DFT results

According to r2SCAN, Al2 Co1 La8 [C2/m, no. 12] has a mean atomic volume of 30 Å³ per atom.
At the r2SCAN level, Cu1 La2 Ni1 Zn4 [Amm2, no. 38] shows a mean atomic volume of 19 Å³ per atom.
At the r2SCAN+rVV10 level, calcium gluconate (C₁₂H₂₂CaO₁₄) [C2, no. 5] shows a mean atomic volume of 8 Å³ per atom.
At the r2SCAN+rVV10 level, Rb3 Se3 Ti1 [C2/m, no. 12] shows a mean atomic volume of 34 Å³ per atom.